Simulation summary

## GeAsPo3 (P21/m)
DFT-r2SCAN results
crystal density: 8.10 g cm⁻³
signed distance to the hull of all other phases (positive above): 165 meV/atom
cohesive energy (E<sub>coh</sub>): 2.53 eV atom⁻¹
DOS at the Fermi level: 0.43 per eV per atom

## BiAlSiS<sub>4</sub> (Ccce, orthorhombic)
DFT-r2SCAN results
crystal density: 3.43 g cm⁻³
signed distance to the hull of all other phases (positive above): 129 meV/atom
cohesive energy (E<sub>coh</sub>): 3.91 eV atom⁻¹